Within LAK on r2SCAN geometries, a Ga atom (bonded to 4 O; 3.40 Å from the defect) at an O vacancy holding one H (charge +1; as H on metal; the missing O was bonded to 2 In and 1 Zn; nearest metals In at 2.0 Å, In at 2.2 Å, Zn at 2.6 Å, Ga at 3.4 Å and Ga at 3.6 Å) in amorphous form of InGaZnO4 (remark: such values missed their lab check; a learned potential made the glass; includes a lasting rearrangement of the glass; the sign means little, as η is near 1) is found to have a ⁷¹Ga QCC (C_Q) of -14.8 MHz.